We ran binary-encounter-Bethe (BEB) theory on Hartree-Fock orbitals with an ωB97M-V threshold on gaseous Mg(NEtMe)2 (name: bis(ethylmethylamido)magnesium) (remark: not checked against measurements) and found that its total electron-impact ionization cross section at 50 eV is 22.5 Å², its total electron-impact ionization cross section at 70 eV is 23.8 Å², its total electron-impact ionization cross section at 100 eV is 23.0 Å², its total electron-impact ionization cross section at 200 eV is 18.1 Å², its total electron-impact ionization cross section at 500 eV is 10.6 Å² and its total electron-impact ionization cross section at 1000 eV is 6.38 Å².

We ran binary-encounter-Bethe (BEB) theory on G0W0 levels//ωB97X-D3(BJ) on gaseous LuMe (name: methyllutetium) (remark: not checked against measurements) and found that its total electron-impact ionization cross section at 50 eV is 9.23 Å², its total electron-impact ionization cross section at 70 eV is 9.35 Å², its total electron-impact ionization cross section at 100 eV is 8.92 Å², its total electron-impact ionization cross section at 200 eV is 7.16 Å², its total electron-impact ionization cross section at 500 eV is 4.59 Å² and its total electron-impact ionization cross section at 1000 eV is 3.04 Å².

We ran binary-encounter-Bethe (BEB) theory on Hartree-Fock orbitals with an ωB97M-V threshold on gaseous Cr(CO)5(N2) (name: pentacarbonyl(dinitrogen)chromium) (remark: not checked against measurements; its ionization threshold is unsure) and found that its total electron-impact ionization cross section at 50 eV is 15.7 Å², its total electron-impact ionization cross section at 70 eV is 18.0 Å², its total electron-impact ionization cross section at 100 eV is 18.8 Å², its total electron-impact ionization cross section at 200 eV is 16.5 Å², its total electron-impact ionization cross section at 500 eV is 10.5 Å² and its total electron-impact ionization cross section at 1000 eV is 6.60 Å².

When gaseous Mo(CO)4(CNMe) (name: tetracarbonyl(methyl isocyanide)molybdenum) is calculated with binary-encounter-Bethe (BEB) theory on G0W0 levels//ωB97X-D3(BJ) (remark: not checked against measurements), the total electron-impact ionization cross section at 50 eV is 24.0 Å², the total electron-impact ionization cross section at 70 eV is 25.9 Å², the total electron-impact ionization cross section at 100 eV is 25.7 Å², the total electron-impact ionization cross section at 200 eV is 21.1 Å², the total electron-impact ionization cross section at 500 eV is 12.8 Å² and the total electron-impact ionization cross section at 1000 eV is 7.84 Å².

We ran binary-encounter-Bethe (BEB) theory on Hartree-Fock orbitals with an ωB97M-V threshold on gaseous MgH(NiPr2) (name: (diisopropylamido)hydridomagnesium) (remark: not checked against measurements) and found that its total electron-impact ionization cross section at 50 eV is 20.4 Å², its total electron-impact ionization cross section at 70 eV is 21.4 Å², its total electron-impact ionization cross section at 100 eV is 20.7 Å², its total electron-impact ionization cross section at 200 eV is 16.2 Å², its total electron-impact ionization cross section at 500 eV is 9.38 Å² and its total electron-impact ionization cross section at 1000 eV is 5.66 Å².

We ran binary-encounter-Bethe (BEB) theory on G0W0 levels//ωB97X-D3(BJ) on gaseous MgH(NMe2) (name: (dimethylamido)hydridomagnesium) (remark: not checked against measurements) and found that its total electron-impact ionization cross section at 50 eV is 12.1 Å², its total electron-impact ionization cross section at 70 eV is 12.4 Å², its total electron-impact ionization cross section at 100 eV is 11.8 Å², its total electron-impact ionization cross section at 200 eV is 9.04 Å², its total electron-impact ionization cross section at 500 eV is 5.17 Å² and its total electron-impact ionization cross section at 1000 eV is 3.10 Å².

When gaseous Cr(CO)5(OH2) (name: aquapentacarbonylchromium) is calculated with binary-encounter-Bethe (BEB) theory on Hartree-Fock orbitals with an ωB97M-V threshold (remark: not checked against measurements; its ionization threshold is unsure), the total electron-impact ionization cross section at 50 eV is 16.3 Å², the total electron-impact ionization cross section at 70 eV is 18.5 Å², the total electron-impact ionization cross section at 100 eV is 19.1 Å², the total electron-impact ionization cross section at 200 eV is 16.7 Å², the total electron-impact ionization cross section at 500 eV is 10.6 Å² and the total electron-impact ionization cross section at 1000 eV is 6.67 Å².

When gaseous RhCp(NMe3) (name: (cyclopentadienyl)(trimethylamine)rhodium) is calculated with binary-encounter-Bethe (BEB) theory on G0W0 levels//ωB97X-D3(BJ) (remark: not checked against measurements), the total electron-impact ionization cross section at 50 eV is 32.9 Å², the total electron-impact ionization cross section at 70 eV is 34.2 Å², the total electron-impact ionization cross section at 100 eV is 32.9 Å², the total electron-impact ionization cross section at 200 eV is 26.0 Å², the total electron-impact ionization cross section at 500 eV is 15.2 Å² and the total electron-impact ionization cross section at 1000 eV is 9.19 Å².

When gaseous Si(OMe)2(OEt) (name: ethoxodimethoxosilicon) is calculated with binary-encounter-Bethe (BEB) theory on G0W0 levels//ωB97X-D3(BJ) (remark: not checked against measurements), the total electron-impact ionization cross section at 50 eV is 18.6 Å², the total electron-impact ionization cross section at 70 eV is 20.0 Å², the total electron-impact ionization cross section at 100 eV is 19.8 Å², the total electron-impact ionization cross section at 200 eV is 16.1 Å², the total electron-impact ionization cross section at 500 eV is 9.60 Å² and the total electron-impact ionization cross section at 1000 eV is 5.85 Å².

We ran binary-encounter-Bethe (BEB) theory on G0W0 levels//ωB97X-D3(BJ) on gaseous Mo(allyl)(CO) (name: (allyl)(carbonyl)molybdenum) (remark: not checked against measurements; a ground state's spin is unsure) and found that its total electron-impact ionization cross section at 50 eV is 18.9 Å², its total electron-impact ionization cross section at 70 eV is 19.6 Å², its total electron-impact ionization cross section at 100 eV is 18.9 Å², its total electron-impact ionization cross section at 200 eV is 14.9 Å², its total electron-impact ionization cross section at 500 eV is 8.70 Å² and its total electron-impact ionization cross section at 1000 eV is 5.26 Å².